Simulation summary

- monoclinic RePt₂SnS₈ (Cm, no. 8): DFT-LDA mean density of states in a window of roughly ±0.4 eV centred on EF 0.357 states/eV per atom, spin polarisation in the vicinity of the Fermi level 5.57 %, largest local magnetic moment (spin contribution) 0.386 Bohr magnetons
- orthorhombic WPO₅ (Pnma, no. 62): GGA-PBEsol (remark: doubtful) mean density of states in a window of roughly ±0.4 eV centred on EF 0.366 states/eV per atom
- orthorhombic In₅GaSbBi₅ (Pmm2, no. 25): PBE+D3(BJ) mean density of states in a window of roughly ±0.4 eV centred on EF 0.357 states/eV per atom
- Y2Bi2PCl (P3m1): PBE+D3(BJ) mean density of states in a window of roughly ±0.4 eV centred on EF 0.629 states/eV per atom
- HfTaSi2O8 (C2/m), -2.25% biaxial strain in the (100) plane: r2SCAN+D3(BJ) (remark: doubtful) mean density of states in a window of roughly ±0.4 eV centred on EF 0.076 states/eV per atom
- HfZr4TiN6 (Cm), -2.4% biaxial strain in the (100) plane: GGA-PBE mean density of states in a window of roughly ±0.4 eV centred on EF 0.297 states/eV per atom, E_strained − E_unstrained 19.64 meV atom⁻¹, average in-plane stress (σxx + σyy)/2 (tensile > 0) -11.55 GPa
- HfTaNbZrO8 (Cmm2): GGA-PBE (remark: doubtful) mean density of states in a window of roughly ±0.4 eV centred on EF 0.504 states/eV per atom
- monoclinic VHfS₄ (Pc, no. 7): r2SCAN meta-GGA mean density of states in a window of roughly ±0.4 eV centred on EF 0.271 states/eV per atom, spin polarisation in the vicinity of the Fermi level 90.30 %, largest local magnetic moment (spin contribution) 1.344 Bohr magnetons
- monoclinic Pd₃YN₂I₂ (Cc, no. 9): GGA-PBEsol mean density of states in a window of roughly ±0.4 eV centred on EF 0.381 states/eV per atom
- TaNb7N8 (Pmm2), +1.5% uniaxial strain along [010]: r2SCAN meta-GGA mean density of states in a window of roughly ±0.4 eV centred on EF 0.170 states/eV per atom, E_strained − E_unstrained 4.235 meV atom⁻¹, uniaxial tensile stress (negative in compression) 8.864 GPa
- cubic Ru₄Cu₃BaO₁₂ (Im-3, no. 204): LAK mean density of states in a window of roughly ±0.4 eV centred on EF 0.474 states/eV per atom, spin polarisation in the vicinity of the Fermi level -11.56 %, largest local magnetic moment (spin contribution) 1.319 Bohr magnetons
- monoclinic CuAg₂O₃ (C2/c, no. 15), +3% uniaxial strain along [100]: DFT-LDA mean density of states in a window of roughly ±0.4 eV centred on EF 0.502 states/eV per atom
- monoclinic NiPdFe₂B₂ (Cm, no. 8), +4.5% shear strain between [100] and [010]: GGA-PBEsol mean density of states in a window of roughly ±0.4 eV centred on EF 0.740 states/eV per atom, spin polarisation in the vicinity of the Fermi level -34.73 %, largest local magnetic moment (spin contribution) 2.275 Bohr magnetons, E_strained − E_unstrained 4.970 meV atom⁻¹, stress in shear 3.739 GPa
- Co₇Mo₆ mu phase: WC mean density of states in a window of roughly ±0.4 eV centred on EF 1.164 states/eV per atom, spin polarisation in the vicinity of the Fermi level -5.05 %, largest local magnetic moment (spin contribution) 0.964 Bohr magnetons
- tetragonal CoCuNb₂ (P4/mmm, no. 123): GGA-PBE mean density of states in a window of roughly ±0.4 eV centred on EF 0.968 states/eV per atom, largest local magnetic moment (spin contribution) 0.710 Bohr magnetons
- monoclinic WGeSi (Cm, no. 8): revTPSS mean density of states in a window of roughly ±0.4 eV centred on EF 0.182 states/eV per atom